Computed values

Q: What does RPBE give for Al at the Cu(111)/TaN(0001) coincidence interface with N-terminated WC-type TaN (one solute atom per 0.66 nm², matched at 4:3 surface cells, rotated by 30°, TaN strained by -0.6% and -0.6%) (remark: the same calculation in r2SCAN missed its lab check; an idealized interface, with no sites tried inside the TaN; the fracture surfaces are metastable)?
A: The change in Griffith work of interfacial separation per solute atom (Rice-Wang, negative if embrittling), solute on the TaN fracture surface is 0.03 eV.

Q: What does B3LYP-D4/C-PCM give for the second transition state in the aqueous oxidation of the Ge-Ge bond of Ge(GeH3)2F-GeH3 (a cluster model of germanium) by H2O2 (3 further explicit waters, etchant at 1 mol/L, multistep oxidation; at this point: Ge-O forms, Ge-Ge breaks and O-O breaks)?
A: The Ge–Ge(leaving group) distance is 2.543 Å and the imaginary frequency magnitude is 513 cm-1.

Task: estimate the r²SCAN result for the As interstitial in β-Si₃N₄ (charge +2, 1 unpaired electron).
Answer: As-N bond length (6 nearest N atoms) 2.47 Å

Task: estimate the HSE06 ΔSCF on r2SCAN+rVV10 geometries result for an N atom (in C3H10N, which has no bond to the surface; bonded to 2 H and 2 C; donating 2 H bonds to O) of reacted HNEtMe (turned into C3H10N (with H from the slab, with no bond to the surface)) on alpha-quartz SiO₂(0001) bearing 9.7 geminal silanol groups per square nanometer (coverage 0.70 per nm²) (remark: its lab check passed, but had no case like this; other products may be lower).
Answer: N 1s core ionization energy (relative to the vacuum level of the surface with no adsorbate, calibrated using one experimental peak) 406.77 eV

Q: What does rev-vdW-DF2 with HSE06 band edges give for a Br atom occupying an O lattice site in ZnInGaO₄ (No. 160) (on the 3a site with 1 Ga + 3 Zn neighbours at a mean 1.98 Å, with the pure elements as reservoirs) (remark: not converged with the cell's size; not checked against measurements)?
A: The defect formation energy at mid-gap is 2.12 eV and the most stable charge state with the Fermi level at midgap is 1 e.

Q: What does r²SCAN give for LiIr (No. 187) (remark: not checked against measurements)?
A: The S_F,open/S_F,total is 100 %.

Task: estimate the rev-vdW-DF2 result for CH3CH2CH2CH adsorbed on Al-terminated Al3Ti(110) (remark: this method missed its lab check).
Answer: E_f (vs. CH₄(g), H₂(g)) 2.67 eV

Q: What does transition-state theory on rev-vdW-DF2//r2SCAN+rVV10 give for tetrakis(dimethylamido)hafnium adsorbed on a full inhibitor layer of butyl(dimethylamino)dimethylsilane (bound by SiMe2(nBu)(NMe2) → SiC8H20N* + ½ H2; 2.0 per nm²), less one molecule per cell, on bare W(110) surface (1.48 nm² cell) (remark: not checked against measurements; with estimated vibrations)?
A: The common logarithm of k_des in s⁻¹ for the molecularly adsorbed species leaving intact at 150 °C is 11.8.

Task: estimate the r2SCAN+rVV10//rev-vdW-DF2 result for the reaction AlH(acac)* → Al(acac)* + H* on Ni(111) (acac: acetylacetonate) (remark: the same calculation in rev-vdW-DF2 missed its lab check).
Answer: intrinsic activation energy of the surface step, from the adsorbed reactant 0.05 eV

Task: estimate the RPBE on rescaled rev-vdW-DF2 geometries result for Ni/Si-terminated NiSi(111) with one Ni atom 0.5 Å below the surface replaced by Ga (axes b < a < c) (remark: the same calculation in rev-vdW-DF2 missed its lab check on pure metals; a host atom moved far off its site).
Answer: substitution energy of Ga for Ni (Ga referenced to gas-phase GaH₃ minus 3/2 H₂, Ni to ferromagnetic bulk Ni) -0.67 eV and impurity segregation energy, E(this site) − E(same site type 4.0 Å deep) -1.78 eV

Task: estimate the DFT-LDA result for polar orthorhombic ZrO₂ (space group 29) with cation-site Y at 6.25% and compensating O vacancies on 1.56% of the O sublattice ((001) film at +1% biaxial strain, one quasi-random Zr30Y2O63 cell, single domain, axis 1 the long one and 3 along the polarization as counted from fluorite) (remark: not checked against measurements).
Answer: elastic stiffness coefficient c11 (Voigt notation) 347 GPa, elastic stiffness coefficient c22 (Voigt notation) 372 GPa, elastic stiffness coefficient c33 (Voigt notation) 352 GPa, elastic stiffness coefficient c23 (Voigt notation) 124 GPa, elastic stiffness coefficient c13 (Voigt notation) 116 GPa and elastic stiffness coefficient c12 (Voigt notation) 137 GPa

Q: What does HSE give for O vacancy with added H near the amorphous HfO₂/amorphous SiO₂ interface (0.3 Å into the amorphous HfO2 from interface 1) (remark: one site in one model; a lower structure may be missing; not checked against measurements)?
A: The passivation energy with respect to molecular H₂ for E_F at midgap of amorphous HfO₂ (exothermic < 0) is -0.54 eV.

Q: What does harmonic transition-state theory on RPBE//rev-vdW-DF2 give for the reaction SiH2I2* → SiHI2* + H* on Si-terminated TaSi2(10-12) (remark: it probably has a faster way to split; no saddle was found on the path)?
A: The log10(k_f/s⁻¹) at 200 °C is 13.0, the log10(k_f/s⁻¹) at 300 °C is 13.1, the log10(k_f/s⁻¹) at 400 °C is 13.1, the log10 of the reverse rate constant in s⁻¹ at 300 °C, per site at unit coverages is 8.6 and the reactive sticking coefficient at 300 °C (log10) is -4.6.

Task: estimate the LDA + Kubo-Greenwood on PBEsol geometries result for randomly placed Cl atoms on C sites in WC (P-6m2) (2.9 per 100 lattice sites, or 6% of the C sites, atoms at rest, averaged over directions) (remark: not checked against measurements; over 15% unsure, as the sampled cells differ; the extrapolation to zero broadening is over 20% unsure; the cells have too few levels near the Fermi level for a sure extrapolation).
Answer: residual (zero-temperature) resistivity 59.6 uOhm cm and residual electrical resistivity normalized by defect concentration 20 μΩ cm per % of sites

Task: estimate the r2SCAN+rVV10 result for tetragonal P42/nmc HfO₂ (clamped to the polar phase's (001) plane at 0% biaxial strain, in its own lowest orientation).
Answer: effective coordination number of Hf 6.4, average first-shell bond length of Hf 2.133 Å, effective coordination number of O 3.2 and average first-shell bond length of O 2.133 Å

Q: What does harmonic transition-state theory on RPBE//rev-vdW-DF2 give for the reaction hfac* + N2H4* → Hhfac* + NH2NH* on Cu(111) (Hhfac: hexafluoroacetylacetone (enol), hfac: hexafluoroacetylacetonate)?
A: The log10 of the reverse rate constant in s⁻¹ at 300 °C, per site at unit coverages is 10.4.

Task: estimate the detailed balance with unit sticking on optB88-vdW//rev-vdW-DF2 result for CO₂(ads) on β-Mo₂N(001) (Mo/N-term.) (remark: the same calculation in rev-vdW-DF2 missed its lab check on binding energies).
Answer: log10(k_d/s⁻¹) for desorption at 200 °C -3.9, log10(k_d/s⁻¹) for desorption at 300 °C -0.3 and log10(k_d/s⁻¹) for desorption at 400 °C 2.2

Task: estimate the LC-ωPBE-D3(BJ)/SMD//B3LYP-D4 result for aqueous Si–O bond cleavage by H2O, assisted by HF, in the low-k organosilicate model cluster Si(CH₃)(OH)₂-OSiH₃ (3 further explicit waters, etchant at 1 mol/L, direct path with no adduct) (remark: this method missed its lab check).
Answer: Gibbs free energy of the reactant complex relative to the separated reactants at 25 °C 20.0 kJ/mol, Gibbs energy at 25 °C of the activated complex (forming Si···O, breaking Si···O, transfer of 5 H) minus that of the isolated reactants 94.3 kJ/mol and Gibbs free energy of the product complex relative to the separated reactants at 25 °C 43.0 kJ/mol

Task: estimate the r2SCAN-D4/SMD//B3LYP-D4 with no outer waters result for the aqueous conversion of [Ge(C3H2O4)2(H2O)2] (octahedral, singlet, ligand bound by 4 carboxyl O) to [Ge(C3H2O4)(C3H3O4)(OH)(H2O)2] (octahedral, singlet, ligand bound by 3 carboxyl O, protonated at carboxyl O) (balanced by liquid water; ligand, in any protonation state: malonate) (remark: not checked against measurements).
Answer: standard Gibbs energy difference (products − reactants) at 25 °C 2.4 kJ/mol

Task: estimate the RPBE result for Ge on Co's site in CoSi (P213) (remark: not checked against measurements; may not be converged with the cell's size).
Answer: formation energy above that of the most favorable Ge site, at the Co-rich extreme where the formation energy of a native defect falls to zero 4.67 eV, formation energy above that of the most favorable Ge site, at the Si-rich extreme where the formation energy of a native defect falls to zero 1.22 eV and defect formation energy relative to the lowest-energy Ge site, with chemical potentials halfway between their extremes 2.94 eV

Q: What does HSE06 (relaxed in HSE06) give for fluorine substituting for oxygen in amorphous indium gallium zinc oxide (In:Ga:Zn = 1:3:2) (at an O site originally bonded to Ga at 1.82 Å, Ga at 1.83 Å, Zn at 1.99 Å) (remark: a learned potential made the glass; not checked against measurements; one site in one model; the ion has left its site, so it's more like an interstitial near a neutral vacancy)?
A: The charge-state transition level (+1/-1) under the CBM is -0.19 eV.

Task: estimate the r2SCAN+rVV10 result for one Sr atom on free-standing graphene with a Stone-Wales defect (remark: not checked against measurements).
Answer: out-of-plane migration barrier through the layer from the landing site 10.43 eV

Task: estimate the r2SCAN+rVV10 result for an isolated ZnO(101̄0) slab of 6 cation planes built from the P6_3mc wurtzite phase (2×1 cell, with 1 × (3 O replaced by 2 N) on each face per 34 Å² cell) (remark: not checked against measurements; the k-mesh can miss a band edge).
Answer: bulk-referenced electron affinity (average of the two surfaces) 4.49 eV

Q: What does HSE give for a vacancy–C defect pair (V_N–C_N) in 2H-AlN (charge -1, spin 1/2, about Cs symmetry, nucleus: C with 4 Al at 1.90 to 1.92 Å, part of the defect, 3.54 Å from the atom with the most spin)?
A: The isotropic ¹³C hyperfine coupling constant is -3.80 MHz, the axial component b of the carbon-13 hyperfine tensor (A∥ = a + 2b) is 0.09 MHz, the local spin population from Voronoi analysis is -0.004 electrons, the site-projected net spin of s character (PAW sphere) is -0.001 electrons and the PAW-sphere p spin population of the atom is -0.002 electrons.